NFO (NiFe2O4) (space group C2/m) | r2SCAN+U | formation enthalpy: -1.55 eV atom⁻¹; vs measured: NiFe2O4 (trevorite, Fd-3m): formation enthalpy -1070.5 kJ/mol (298 K)
scandium sesquisulfide (Sc2S3) (space group Fddd) | r2SCAN | formation enthalpy: -2.20 eV atom⁻¹; vs measured: formation enthalpy -1171.5 kJ/mol, or -2.4284 eV/atom (298 K)